When B on Al's site next to B on Al's site in wurtzite AlN (P63mc) (charge -1, spin 1/2, about C1 symmetry, nucleus: Al with 4 N at 1.89 to 1.92 Å, 3.1 Å from the atom with the most spin) is calculated with PBEsol on HSE06 geometries (remark: this charge is never the stable one), the aluminum-27 nuclear quadrupole coupling eQV_zz/h is 2.06 MHz and the N↑ − N↓ in the atom's Voronoi cell is 0.016 electrons. When N_{O}–V_{Al} in θ-Al2O3 (charge -3, spin 1/2, on the Al site with 4 O at a mean 1.77 Å and the O site with 3 Al at a mean 1.83 Å, about Cs symmetry, nucleus: Al with 6 O at 1.84 to 1.97 Å, part of the defect, 3.87 Å from the atom with the most spin) is calculated with PBEsol on HSE06 geometries, the aluminum-27 nuclear quadrupole coupling eQV_zz/h is 5.04 MHz and the N↑ − N↓ in the atom's Voronoi cell is 0.000 electrons.